Simulation summary

r²SCAN on HSE06 geometries predicts that In on Ga's site next to Li on Ga's site in wurtzite GaN in P63mc (charge 0, spin 1, about C1 symmetry, nucleus: Ga with 4 N at 1.91 to 1.96 Å, 1.96 Å from the atom with the most spin) has a quadrupole coupling eQVzz/h of ⁶⁹Ga of 14.0 MHz and a net spin on the atom (in its Voronoi cell) of -0.005 electrons.